crystal & symmetry & method & result \\
\hline
C7H8N2O3 & Pnma & r2SCAN+rVV10 & a-axis hole effective mass 2.5 mₑ; hole eff. mass (b direction) 3.2 mₑ; effective hole mass along the crystallographic c axis 7.1 mₑ \\
GdHIF & #166 & r2SCAN+rVV10 & hole effective mass in the ab plane 1.1 mₑ; effective hole mass along the crystallographic c axis 15 mₑ \\
CrPSeS$_3$ & #12 & r2SCAN+rVV10 & a-axis hole effective mass 1.4 mₑ; hole eff. mass (b direction) 2.0 mₑ \\
V(SeO3)2 & P21/c & r2SCAN+U & hole effective mass at 19° from the c axis 1.7 mₑ; hole mass 19° off the bc-plane normal 5.0 mₑ; hole eff. mass (b direction) 5.5 mₑ \\
C2H6CsNO4S2 & P21/c & r2SCAN+rVV10 & hole eff. mass (b direction) 2.8 mₑ; hole mass 13° off the bc-plane normal 20 mₑ \\
CaMg$_6$MnO$_8$ & #123 & r2SCAN+U & hole effective mass in the ab plane 6.7 mₑ; effective hole mass along the crystallographic c axis 0.90 mₑ \\
ordered Ba$_{0.5}$Sr$_{0.25}$Ca$_{0.25}$Te & #10 & r2SCAN+rVV10 & m* of holes at 2° from the normal to (001) 0.60 mₑ; m$_h$* perpendicular to that direction 0.69 mₑ \\
clinohedrite (CaZnSiO$_4$·H$_2$O) & - & r2SCAN & effective hole mass along the ab-plane normal 5.2 mₑ; a-axis hole effective mass 9.0 mₑ; hole eff. mass (b direction) 26 mₑ \\
KNaAmNbO$_5$ & #129 & r2SCAN & hole effective mass in the ab plane 12 mₑ \\
CsIn4Cl5 & C2/m & r2SCAN+rVV10 & hole eff. mass (b direction) 0.55 mₑ; hole eff. mass (15° from [101]) 0.86 mₑ; hole eff. mass (5° from [10$\bar{1}$]) 1.4 mₑ \\
UHBrCl & R3m & r2SCAN+rVV10 & hole effective mass in the ab plane 14 mₑ \\
O2F & Cm & r2SCAN+rVV10 & hole mass 17° off the bc-plane normal 4.8 mₑ; hole eff. mass (b direction) 25 mₑ; hole effective mass at 17° from the c axis 29 mₑ \\
MnP4O12 & P21 & r2SCAN+U & hole eff. mass (b direction) 14 mₑ; m$_h$* (3° from a) 38 mₑ \\
Na$_5$Zr$_2$F$_{13}$ & #12 & r2SCAN & hole eff. mass (b direction) 2.3 mₑ; hole effective mass at 9° from the c axis 47 mₑ \\
skutterudite Sn3Ir2Se3 & R-3 & r2SCAN & hole effective mass in the ab plane 0.15 mₑ; effective hole mass along the crystallographic c axis 0.16 mₑ \\
Mg$_2$ScCr$_3$S$_8$ & #166 & r2SCAN & hole effective mass in the ab plane 2.8 mₑ; effective hole mass along the crystallographic c axis 2.9 mₑ \\
C$_4$H$_8$N$_2$O$_6$U & #15 & r2SCAN+rVV10 & hole effective mass at 5° from the c axis 4.7 mₑ; hole mass 5° off the bc-plane normal 21 mₑ \\
Ca$_2$AlRuO$_6$ & #12 & r2SCAN & hole eff. mass (21° from [101]) 4.8 mₑ; hole eff. mass (14° from [10$\bar{1}$]) 5.8 mₑ; hole eff. mass (b direction) 7.8 mₑ \\
CaZnMnF$_6$ & #163 & r2SCAN+U & hole effective mass in the ab plane 22 mₑ \\
PbRhIO$_6$ & #149 & r2SCAN & hole effective mass in the ab plane 4.0 mₑ; effective hole mass along the crystallographic c axis 1.9 mₑ \\
C$_8$H$_{10}$N$_4$O$_4$S & #2 & r2SCAN+rVV10 & m$_h$* (5° from a) 3.5 mₑ; effective hole mass along a direction 4 degrees from the crystallographic b axis 26 mₑ \\
CdCl$_2$ & #166 & r2SCAN+rVV10 & hole effective mass in the ab plane 2.5 mₑ; effective hole mass along the crystallographic c axis 1.1 mₑ \\
In$_2$S$_3$ & #11 & r2SCAN & m$_h$* (12° from a) 1.3 mₑ; hole eff. mass (b direction) 1.7 mₑ; m* of holes at 12° from the normal to (001) 3.3 mₑ \\
Rb$_2$Cd$_2$InCl$_7$ & #139 & r2SCAN+rVV10 & hole effective mass in the ab plane 1.4 mₑ \\
ordered Sr$_{0.5}$Ca$_{0.5}$ClF & #129 & r2SCAN & hole effective mass in the ab plane 2.6 mₑ \\
La4N2S3 & C2/c & r2SCAN & hole eff. mass (b direction) 1.7 mₑ; m$_h$* (5° from a) 2.5 mₑ; m* of holes at 5° from the normal to (001) 3.3 mₑ \\
Ca10V6O25 & P-6 & r2SCAN & effective hole mass along the crystallographic c axis 12 mₑ \\
C$_{16}$H$_{18}$N$_4$O$_2$ & #2 & r2SCAN+rVV10 & hole eff. mass (28° from [1$\bar{1}$1]) 4.8 mₑ; hole eff. mass (17° from [11$\bar{1}$]) 19 mₑ; hole eff. mass (21° from [011]) 37 mₑ \\
KBiZn$_2$Cl$_8$ & #148 & r2SCAN+rVV10 & hole effective mass in the ab plane 4.5 mₑ \\
PmZnSbO & #129 & r2SCAN & hole effective mass in the ab plane 0.24 mₑ; effective hole mass along the crystallographic c axis 1.9 mₑ \\
hexagonal RbNiF$_3$ & - & r2SCAN+U & hole effective mass in the ab plane 50 mₑ; effective hole mass along the crystallographic c axis 18 mₑ \\
GdInTeO$_6$ & #149 & r2SCAN & hole effective mass in the ab plane 7.6 mₑ; effective hole mass along the crystallographic c axis 5.8 mₑ \\